Simulation summary

Formula & Symmetry & Case & Functional & Remark & (PF/τ)_max (300 K) [×10¹⁰ W/(m K² s)] & (PF/τ)_max (600 K) [×10¹⁰ W/(m K² s)] & (PF/τ)_max (900 K) [×10¹⁰ W/(m K² s)] \\
\hline
Te3Se4 & C2/m & positive charge carriers (holes) & r²SCAN with spin–orbit coupling & The undoped crystal's own electrons and holes change the coefficient by 10 μV/K or more up to 10²¹ per cm³ at 300 K, up to 10²¹ at 600 K and up to 10²¹ at 900 K, and the second set's often at heavier doping and lower temperature too. Those values, of which some even have their sign reversed, hang on the overlap, and on giving electrons and holes the same relaxation time. r2SCAN can close a real gap. HSE06 gives these bands no gap & 0.0014 & 0.11 & 0.74 \\